Ag2AlAsS4 (space group P1), Zn atom occupying an As lattice site, 1 in every 4 substituted / PBEsol / substitution energy: -1.34 eV
MgH6Cu3O6Cl2 (space group P-3m1), P substituting for O, 1 in 18 / N12 (remark: doubtful: it includes the strain energy of another functional's geometry) / substitution energy: 4.13 eV
Pb4SSeTe2 (space group Cmmm) / r2SCAN / arithmetic mean of the Voigt and Reuss shear moduli: 27.43 GPa / Hill-averaged Young's modulus: 68.78 GPa / Poisson's ratio νH in the Hill approximation: 0.254 / aggregate compressional wave velocity VP: 3.260 km/s / vt (polycrystal): 1.872 km/s / Debye temperature ΘD from the average sound velocity: 195.6 K
Al3CuTi4(11-20) (space group R3m), t_film = 7.1 Å / PBEsol / surface energy γ: 1.72 J/m²
As3Ga2In2Sb(010) (space group Cm), t_film = 6.3 Å / HSEsol / calculated direct gap Eg,dir: 1.057 eV
Ga3LaZn (space group I4mm) / r2SCAN+SOC / density of states within about 0.4 eV of the Fermi energy: 0.243 states/eV per atom
BiCuSr (space group P-6m2), Sb atom occupying a Bi lattice site, 1 in every 8 substituted / r2SCAN+rVV10+SOC / density of states within about 0.4 eV of the Fermi energy: 0.239 states/eV per atom
TaW3 (space group P4/mmm), Ti atom occupying a W lattice site (next to 8 W), 1 in every 24 substituted / HSE06 / density of states within about 0.4 eV of the Fermi energy: 0.378 states/eV per atom